| Formula | Symmetry | Case | Functional | Remark | Result |
|---|---|---|---|---|---|
| quartz (O2Si) | P3221 | N_O-Sn_Si associate, charge state -1, C1 symmetry | HSE06 at r2SCAN's lattice | - | N–Si bond length at the defect 1.633 Å |
| bare β-Si3N4(0001) | - | surface N atom (bonded to 2 Si, and to C of the adsorbate; 0.2 Å below the adsorbate-free surface's top heavy atom) beside reacted acetic acid (split into C2H3O (on N and Si) and OH (on Si)), coverage 0.67 per nm² | r2SCAN+rVV10 | the surface is metastable, as it has a lower form; other products may be lower | internuclear distance of the nitrogen-silicon bond 1.81 Å; nitrogen–carbon bond distance to the adsorbate 1.33 Å |